Simulation summary

[an independent-particle absorption spectrum (r2SCAN, shifted to G0W0's gap)] LiTaMoO6 (R3): birefringence at a wavelength of 285 nm = 0.174, n(285 nm) = 3.06, calculated offset of the absorption edge above Eg = 0.04 eV